| Formula | Case | Method | Remark | Result |
|---|---|---|---|---|
| a-HfO2 with F coverage of 6.7 nm⁻² | surface Hf atom (bonded to 4 O and 2 F, and to Cl of the adsorbate; 3.3 Å below the adsorbate-free surface's top heavy atom) beside reacted SiCl4 (split into Cl3Si (on O) and Cl (on Hf)), coverage 0.84 per nm² | HSE06 ΔSCF on r²SCAN+rVV10 geometries | its lab check passed, but had no case like this; one small patch, and a learned potential made the glass; the surface is metastable, as it has a lower form; other products may be lower; less sure for a transition metal in a compound | Hf 4f7/2 chemical shift referenced to the substrate's own Hf 4f7/2 line 0.61 eV |
| W(110) with half a monolayer of O adsorbed at three-fold hollows in a (2×1) pattern | Hf atom (in Cl3Hf; bonded to 3 Cl, and to 2 O and W of the surface) of the adsorbed product of the step HfCl4 → HfCl3* + Cl*, coverage 0.88 per nm² | PBEsol ΔSCF on r²SCAN+rVV10 geometries | not checked against measurements; the product may have lower forms; less sure for a transition metal in a compound | shift in Hf 4f7/2 core ionisation energy (binding energy plus adsorbate-free surface work function) relative to hafnium attached to 4 Cl in HfCl4 gas -2.66 eV |
| pristine Mo(110) | Hf atom (bonded to 3 N and C, and to 3 Mo of the surface) of intact adsorbed HfCp(NMe2)3, coverage 0.89 per nm² | PBEsol ΔSCF on r²SCAN+rVV10 geometries | not checked against measurements; partly dissociated, with a bond stretched by over 18%; less sure for a transition metal in a compound | core-level Hf 4f7/2 binding-energy shift (relative to Hf bonded to 3 N and 5 C in gaseous HfCp(NMe2)3, after adding the adsorbate-free surface's work function) -0.54 eV |
| Si0.5Ge0.5(100)(2×1) surface with one chlorine atom bonded to each end of every dimer | Hf atom (bonded to 4 N, and to Cl of the surface) of intact adsorbed Hf(NMe2)4, coverage 0.82 per nm² | r²SCAN ΔSCF on r²SCAN+rVV10 geometries | not checked against measurements; one random arrangement of the alloy; at best metastable, as a reacted form is lower; less sure for a transition metal in a compound | Hf 4f7/2 core-level binding energy shift relative to hafnium bonded to 4 nitrogen atoms in gas-phase tetrakis(dimethylamido)hafnium 0.90 eV; Hf 4f7/2 ΔBE (initial state) relative to Hf bonded to 4 N in gaseous tetrakis(dimethylamino)hafnium 2.11 eV; ΔBE_FS of Hf 4f7/2 relative to Hf bonded to 4 N in gaseous Hf(NMe2)4 -1.21 eV |
| (0001) face of beta-Si3N4 bearing 6.0 NH2 and 6.0 NH species per square nanometre | Hf atom (in a molecule with no bond to the surface; bonded to 2 Cl and 10 C) of intact adsorbed HfCp2Cl2, coverage 0.67 per nm² | PBEsol ΔSCF on r²SCAN+rVV10 geometries | not checked against measurements; less sure for a transition metal in a compound | core-level Hf 4f7/2 binding-energy shift (relative to Hf bonded to 2 Cl and 10 C in gaseous HfCp2Cl2) -1.16 eV |
| a-SiO2 with F coverage of 4.1 nm⁻² | Hf atom (bonded to 4 O, and to O of the surface) of intact adsorbed Hf(OMe)4, coverage 0.69 per nm² | HSE06 ΔSCF on r²SCAN+rVV10 geometries | not checked against measurements; one small patch, and a learned potential made the glass; the surface is metastable, as it has a lower form; at best metastable, as a reacted form is lower; less sure for a transition metal in a compound | core-level Hf 4f7/2 binding-energy shift relative to Hf bonded to 4 O in gaseous Hf(OMe)4 1.01 eV |
| pristine (010) facet of Pnma NiSi (smallest lattice constant b) | Hf atom (in HfI2; bonded to 2 I, and to 3 Si and 3 Ni of the surface) of reacted HfI4 (split into HfI2 (on Ni and Si), I (on Ni) and I (on Si)), coverage 0.89 per nm² | PBEsol ΔSCF on r²SCAN+rVV10 geometries | not checked against measurements; the thin slab distorts; the surface is metastable, as it has a lower form; other products may be lower; less sure for a transition metal in a compound | shift in Hf 4f7/2 core ionisation energy (binding energy plus adsorbate-free surface work function) relative to hafnium attached to 4 I in HfI4 gas -3.39 eV |
| (001)-oriented anatase TiO2 after surface hydroxylation (4.7 × 10¹⁴ terminal OH groups/cm²) | Hf atom (bonded to 4 Cl, and to 2 O of the surface) of intact adsorbed HfCl4, coverage 0.78 per nm² | HSE06 ΔSCF on r²SCAN+rVV10 geometries | not checked against measurements; the real surface's full reconstruction is left out; less sure for a transition metal in a compound | Hf 4f7/2 core-level shift with respect to Hf bound to 4 Cl atoms in gaseous HfCl4 -1.26 eV |